{"formula": "Ca3In3SnBi2", "sg": "#189", "xc": "r2SCAN+rVV10", "mean interband ε2 from 800 to 2500 nm": 35}
{"formula": "Sr2Rh4Sn3As", "sg": "P-4m2", "xc": "r²SCAN", "states at the Fermi level [per eV per atom]": 0.47}
{"formula": "NiTiS2", "sg": "#62", "xc": "r²SCAN", "magnetic moment [μB/atom]": 0.00}
{"formula": "AuAsOSe", "sg": "#4", "xc": "r²SCAN", "mean Bader charge (Au) [e]": 0.03, "mean Bader charge (As) [e]": 1.40, "mean Bader charge (O) [e]": -1.21, "mean Bader charge (Se) [e]": -0.22}
{"formula": "Pb4Eu3BiO14", "sg": "#166", "xc": "r²SCAN", "magnetisation [T]": 0.66}
{"formula": "CaPd2As2", "sg": "#139", "xc": "r²SCAN", "reflectance (450 nm) [%]": 41, "reflectance (550 nm) [%]": 48, "reflectance (633 nm) [%]": 50, "reflectance (650 nm) [%]": 48}
{"formula": "C8H6Cl2HgN4", "sg": "P2/c", "xc": "HSE06", "computed band gap [eV]": 3.73}
{"formula": "Rb3AgHg2Cl8", "sg": "#164", "xc": "r2SCAN+rVV10", "electrons per atom (filled shells, Cl 3p)": 5.7, "band centre from the valence band top (filled shells, Cl 3p) [eV]": -2.23}